First-principles data

compound; system; method; result
wurtzite AlN co-doped with Sr (4.17% of cation sites) and Sn (4.17% of cation sites); fully relaxed, single Al₄₄Sr₂Sn₂N₄₈ SQS; r2SCAN+rVV10; "average Born dynamical charge of Al transverse to the c axis 2.55 e; average cc component of the Born effective charge tensor of Al 2.70 e; average Born dynamical charge of Sr transverse to the c axis 2.31 e; average cc component of the Born effective charge tensor of Sr 2.29 e; average Born dynamical charge of Sn transverse to the c axis 3.18 e; average cc component of the Born effective charge tensor of Sn 3.51 e"
monoclinic (P21/c) HfO2 with Al on 6.25% of the cation sites and compensating vacancies on 1.56% of the O sites; clamped to the polar phase's (001) plane at 0% biaxial strain, in its own lowest orientation, one quasi-random Hf30Al2O63 cell; r2SCAN+rVV10; "mean Born effective charge on Al atoms 3.32 e; mean Born effective charge on Hf atoms 5.08 e; mean Born effective charge on O atoms -2.52 e"